Calculated properties

Mo((CH3)3CN)2(N(CH3)2)2* → Mo((CH3)3CN)2(N(CH3)2)* + N(CH3)2* on Mo(321) at an B precoverage of 16.2 nm⁻², surface cell area 1.67 nm² | harmonic transition-state theory on optB88-vdW//rev-vdW-DF2 (remark: the same calculation in rev-vdW-DF2 missed its lab check on clean surfaces' barriers; an adsorbed state may be short-lived; may be too fast, as any rise to the separated fragments isn't counted) | log10(kf/s⁻¹) at 200 °C 11.1 | log10(kf/s⁻¹) at 300 °C 11.5 | log10(kf/s⁻¹) at 400 °C 11.7